Simulation summary

At the HSE level, Cd2Zn4S2TeSe3 (Cm) (-2% uniaxial strain along [001]) shows a cell parameter a of 21.37 Å, a lattice parameter b of 4.165 Å, a c-axis lattice parameter of 7.003 Å, a ρ of 5.138 g/cm3, a mean distance to the closest neighbouring atom of 2.444 Å and a shortest center-to-vertex distance in the Se coordination polyhedron of 2.448 Å.